## CaZn3In in Cmme
r2SCAN results
unscreened Drude plasma energy: 6.15 eV
lowest bare plasma energy over all polarisations: 6.00 eV
lowest plasmon energy: 11.73 eV
Q_LSP (−ε′/ε″) at 633 nm: 0.53
solar absorptivity of the opaque material: 30 %
visible light transmittance of a 10 nm film: 29 %